Computed values

We ran DFT-PBEsol on a (010)-oriented film of Cu₂Ni (about 11 Å thick, with Al for the outermost Cu) and found that its mean nearest-neighbour distance is 2.421 Å, its z_max − z_min of the atomic positions is 8.921 Å and its nearest-neighbour distance from a substitution site to the rest of the slab is 2.364 Å.

We ran DFT-PBE on ordered Ga₀.₅Al₀.₅P in R3m and found that its cell length a is 3.893 Å, its c is 19.07 Å, its volumetric mass density is 3.157 g/cc, its mean nearest-neighbour distance is 2.382 Å and its mean bond length at the Ga site for 4-fold coordination is 2.387 Å.

We ran HSE06@PBE on a 2D sheet of BiSbTe₂Se in R3m (3 layers) and found that its calculated lowest direct band-gap energy E_dir is 0.401 eV.

We ran vdW-DF-C09 on Mo₂W₅(110) surface in C2/m (4.3 Å film) and found that its electronic density of states near the Fermi level (within about 0.2 eV) is 1.033 states/eV per atom.

When ordered InAl₀.₅Ga₀.₅O₃ in R3 is calculated with DFT-PBE (remark: doubtful: the cell and its end members may not have kept one structure), the mixing enthalpy with respect to R32 InAlO₃ and R32 InGaO₃ is -1.185 meV per atom.

When ordered Ta₀.₂₅Nb₀.₇₅P in C2 is calculated with DFT (LDA), the mixing enthalpy with respect to I41md NbP and I41md TaP is 0.059 meV per atom.

We ran DFT-PBEsol on CdSnF6 in R-3 (under +1.2% of biaxial strain in the (0001) plane) and found that its calculated largest energy gap near the Fermi level is 3.873 eV and its calculated energy separation between the highest filled and lowest empty states is 3.873 eV.

We ran DFT-PBEsol on a (010)-oriented film of Ta₂O₅ (about 13 Å thick) and found that its cell length a is 3.848 Å, its unit cell dimension b is 3.875 Å, its mean nearest-neighbour distance is 1.926 Å and its z_max − z_min of the atomic positions is 10.98 Å.

When a 2D sheet of 1T-SnSSe (4 layers) is calculated with DFT-HSE06, the calculated lowest direct band-gap energy E_dir is 1.636 eV.

We ran DFT-PBE on Hf3TiO8 in P-43m and found that its cell length a is 5.074 Å.

When the (010) surface of Ni3Al2Sb2 in Cm (7.9 Å film) is calculated with DFT-r2SCAN, the work function Φ is 4.66 eV.

When the (100) surface of α-cristobalite-like CO2 in P41212 (4.0 Å film) is calculated with PBE0@PBE, the calculated lowest direct band-gap energy E_dir is 7.514 eV.